DFT results

[r²SCAN] intermetallic Co3RuAl4 (R-3m): volume = 12 Å3/atom
[r²SCAN] intermetallic MgPd4 (Cmmm): modulus of rigidity (G) = 46 GPa, Young's modulus E = 126 GPa
[r²SCAN] intermetallic W16Mo15Ru (Cm): bulk modulus B = 297 GPa
[r²SCAN] CaLu2O4 (Pnma), (001) surface: ionization potential (IP) = 5.6 eV
[r²SCAN] Hf6BiN2 (hafnium bismuth nitride) (C222_1): density = 13.55 g/cm3, formation energy with respect to competing phases = 2 meV/atom, cohesive energy = 6.54 eV atom⁻¹, DOS at the Fermi level = 0.29 per eV per atom
[r²SCAN] Ca3Pb6Sb6H (Cm), no spin: calculated E_gap = 0.0 eV
[r²SCAN] TaMoC (tantalum molybdenum carbide) (P3m1), no spin: ΔHf = -0.4 eV atom⁻¹
[r2SCAN+rVV10] MoCd8As15 (molybdenum cadmium arsenide) (P1), (1-11) surface (remark: may be polar): E_surf = 0.6 J/m2